Computed values

Y3(BO3)S3 (space group P-1), at 600 kelvin by DFT (r2SCAN) -> phonon thermal conductivity 1.7 W/mK, isotopically pure lattice thermal conductivity 1.7 W/mK, lattice thermal conductivity at a grain size of 100 nm 1.5 W/mK, lattice contribution to the thermal diffusivity 0.75 mm²/s, CV 2.32 MJ/(m³ K), heat-capacity-weighted anharmonic linewidth (% of frequency) 4.6
SrAl2GeO6 (space group C2/c), at 600 kelvin by DFT (r2SCAN) -> phonon thermal conductivity 1.8 W/mK, isotopically pure lattice thermal conductivity 1.8 W/mK, lattice thermal conductivity at a grain size of 100 nm 1.7 W/mK, lattice contribution to the thermal diffusivity 0.68 mm²/s, CV 2.67 MJ/(m³ K), heat-capacity-weighted anharmonic linewidth (% of frequency) 6.1
Ba2CuWO6 (barium copper tungsten oxide) (space group I4/mmm), at 600 kelvin by DFT (r2SCAN) -> phonon thermal conductivity 2.6 W/mK, isotopically pure lattice thermal conductivity 2.6 W/mK, lattice thermal conductivity at a grain size of 100 nm 2.3 W/mK, lattice contribution to the thermal diffusivity 0.90 mm²/s, CV 2.90 MJ/(m³ K), heat-capacity-weighted anharmonic linewidth (% of frequency) 4.9
Y4N2Se2S (space group C2/m), at 300 kelvin by DFT (r2SCAN) -> phonon thermal conductivity 6.3 W/mK, isotopically pure lattice thermal conductivity 6.4 W/mK, lattice thermal conductivity at a grain size of 100 nm 4.1 W/mK, lattice contribution to the thermal diffusivity 3.9 mm²/s, CV 1.63 MJ/(m³ K), heat-capacity-weighted anharmonic linewidth (% of frequency) 1.1